Task: estimate the DFT-LDA result for the (010) surface plane of C1 Ge1 Si4 in Cm, no. 8 (film thickness 7.2 Å) (remark: doubtful: it includes the strain energy of another functional's geometry).
Answer: specific surface energy 1.39 J/m2

Q: What does PET-MAD-S 1.6 (machine-learned potential) give for the (112̄0) surface plane of C2 K2 Pt1 in P3̄m1, no. 164 (film thickness 10.4 Å)?
A: The specific surface energy is 0.42 J/m2.

When the (110) surface of ZnTe (F-43m) is measured, the surface energy is 0.56 J/m² ((110) face, fracture energy, fracture experiments).
Task: estimate the SCAN result for the (110) surface plane of sphalerite ZnTe (film thickness 10.7 Å) (remark: doubtful: it includes the strain energy of another functional's geometry).
Answer: specific surface energy 0.34 J/m2

Task: estimate the PET-MAD-S 1.6 (machine-learned potential) result for the (110) surface plane of rock-salt CdS (film thickness 5.7 Å).
Answer: specific surface energy 0.90 J/m2

Task: estimate the GGA-PBE result for the (110) surface plane of C2 Nb1 Ti1 in P4/mmm, no. 123 (film thickness 8.8 Å) (remark: doubtful: it includes the strain energy of another functional's geometry).
Answer: specific surface energy 1.38 J/m2

Q: What does r2SCAN meta-GGA give for the (100) surface plane of La1 Ni2 P2 in I4/mmm, no. 139 (film thickness 4.0 Å) (remark: doubtful: it includes the strain energy of another functional's geometry)?
A: The specific surface energy is 1.35 J/m2.

Q: What does PBE+U give for the (0001) surface plane of ilmenite-type ZnTiO₃ (film thickness 18.4 Å) (remark: doubtful: it includes the strain energy of another functional's geometry)?
A: The specific surface energy is 0.76 J/m2.

Q: What does PET-OMat-S (machine-learned potential) give for the (110) surface plane of zinc-blende ZnS (film thickness 7.6 Å)?
A: The specific surface energy is 0.41 J/m2.

Q: What does PET-OMat-S (machine-learned potential) give for the (010) surface of Ni2GeSi in P21/m (6.8 Å film)?
A: The specific surface energy is 1.50 J/m2.

Q: What does MACE-MPA-0 (machine-learned potential) give for the (110) surface plane of L10 NiFe (film thickness 5.3 Å)?
A: The specific surface energy is 2.39 J/m2.

Task: estimate the PET-OMat-S (machine-learned potential) result for the (112̄0) surface plane of Ga1 In1 P2 in P3m1, no. 156 (film thickness 6.1 Å).
Answer: specific surface energy 0.57 J/m2

Q: What does rev-vdW-DF2 give for the (110) surface of B11 ZrAg in P4/nmm (4.9 Å film) (remark: doubtful: it includes the strain energy of another functional's geometry)?
A: The specific surface energy is 1.61 J/m2.